Simulation summary

Na₈Ta₂S₉ [P1̄], treated as non-magnetic by r2SCAN meta-GGA → volume 25.5 Å³/atom
caesium nitrite [P3₁21] by r²SCAN+rVV10 → volume 19.2 Å³/atom